DFT results

## tetragonal Zr<sub>4</sub>CoNi(100) surface (space group I422, #97), d<sub>slab</sub> = 6.3 Å
HSE06 hybrid DFT results
computed electronic band gap: 0.00 eV

## rhombohedral P<sub>4</sub>N<sub>3</sub>Cl<sub>11</sub> (space group R3, #146), Si<sub>N</sub>, substitution level 1/6
r2SCAN+rVV10 results
computed largest gap near E<sub>F</sub>: 1.491 eV
computed ε(lowest unoccupied) − ε(highest occupied): 1.491 eV